First-principles data

According to r2SCAN, DyOF (R-3m) has a frequency ω of the strongest infrared-active mode of 221 cm-1, an absolute infrared intensity of the most intense band of 549 km/mol, an infrared intensity sum of 1521 km/mol and a highest infrared-active longitudinal optical mode frequency of 584 cm-1.

According to r2SCAN, Y₃Si₅ON₉ (No. 57) has a frequency ω of the strongest infrared-active mode of 843 cm-1, an absolute infrared intensity of the most intense band of 1716 km/mol, an infrared intensity sum of 23012 km/mol and a highest infrared-active longitudinal optical mode frequency of 1198 cm-1.

According to r2SCAN+rVV10 and r2SCAN, BaYCuTe2Se (Cmcm) has a frequency ω of the strongest infrared-active mode of 142 cm-1, an absolute infrared intensity of the most intense band of 364 km/mol, an infrared intensity sum of 1211 km/mol and a highest infrared-active longitudinal optical mode frequency of 214 cm-1.

At the r2SCAN+U and HSE06 level, Ca2MnWO6 (P21/c) shows a frequency ω of the strongest infrared-active mode of 564 cm-1, an absolute infrared intensity of the most intense band of 1224 km/mol, an infrared intensity sum of 10878 km/mol and a highest infrared-active longitudinal optical mode frequency of 746 cm-1.

At the r2SCAN+U and HSE06 level, MnP₄O₁₁ (No. 14) shows a frequency ω of the strongest infrared-active mode of 922 cm-1, an absolute infrared intensity of the most intense band of 2036 km/mol, an infrared intensity sum of 11717 km/mol and a highest infrared-active longitudinal optical mode frequency of 1406 cm-1.

According to r2SCAN+rVV10 and r2SCAN, Li₃VO₄·8H₂O (No. 1) has a frequency ω of the strongest infrared-active mode of 3101 cm-1, an absolute infrared intensity of the most intense band of 6062 km/mol, an infrared intensity sum of 44534 km/mol and a highest infrared-active longitudinal optical mode frequency of 3350 cm-1.

At the r2SCAN+rVV10 and HSE06 level, EuI₂ (No. 14) shows a frequency ω of the strongest infrared-active mode of 108 cm-1, an absolute infrared intensity of the most intense band of 58.1 km/mol, an infrared intensity sum of 204 km/mol and a highest infrared-active longitudinal optical mode frequency of 136 cm-1.

At the r2SCAN+rVV10 and r2SCAN level, CdBeTe2 (Pna21) shows a frequency ω of the strongest infrared-active mode of 430 cm-1, an absolute infrared intensity of the most intense band of 180 km/mol, an infrared intensity sum of 1057 km/mol and a highest infrared-active longitudinal optical mode frequency of 465 cm-1.

At the r2SCAN level, ZnAl2Se4 (Fd-3m) shows a frequency ω of the strongest infrared-active mode of 282 cm-1, an absolute infrared intensity of the most intense band of 2471 km/mol, an infrared intensity sum of 3114 km/mol and a highest infrared-active longitudinal optical mode frequency of 386 cm-1.

According to r2SCAN, Sr₂YGaS₅ (No. 36) has a frequency ω of the strongest infrared-active mode of 197 cm-1, an absolute infrared intensity of the most intense band of 601 km/mol, an infrared intensity sum of 3461 km/mol and a highest infrared-active longitudinal optical mode frequency of 406 cm-1.

According to r2SCAN, BaSrPdO₃ (No. 12) has a frequency ω of the strongest infrared-active mode of 568 cm-1, an absolute infrared intensity of the most intense band of 1293 km/mol, an infrared intensity sum of 4075 km/mol and a highest infrared-active longitudinal optical mode frequency of 667 cm-1.

At the r2SCAN level, ZnIn₂O₄ (No. 62) shows a frequency ω of the strongest infrared-active mode of 363 cm-1, an absolute infrared intensity of the most intense band of 928 km/mol, an infrared intensity sum of 4127 km/mol and a highest infrared-active longitudinal optical mode frequency of 732 cm-1.

According to r2SCAN, BiGaGeO₅ (No. 15) has a frequency ω of the strongest infrared-active mode of 655 cm-1, an absolute infrared intensity of the most intense band of 892 km/mol, an infrared intensity sum of 6449 km/mol and a highest infrared-active longitudinal optical mode frequency of 808 cm-1.

According to r2SCAN, BaCa₆V₄O₁₇ (No. 166) has a frequency ω of the strongest infrared-active mode of 828 cm-1, an absolute infrared intensity of the most intense band of 5365 km/mol, an infrared intensity sum of 19888 km/mol and a highest infrared-active longitudinal optical mode frequency of 947 cm-1.

At the r2SCAN+U and HSE06 level, SnV₂O₆ (No. 12) shows a frequency ω of the strongest infrared-active mode of 603 cm-1, an absolute infrared intensity of the most intense band of 4006 km/mol, an infrared intensity sum of 15114 km/mol and a highest infrared-active longitudinal optical mode frequency of 933 cm-1.

According to r2SCAN and HSE06, Nb₂O₂F₃ (No. 15) has a frequency ω of the strongest infrared-active mode of 621 cm-1, an absolute infrared intensity of the most intense band of 2024 km/mol, an infrared intensity sum of 7341 km/mol and a highest infrared-active longitudinal optical mode frequency of 788 cm-1.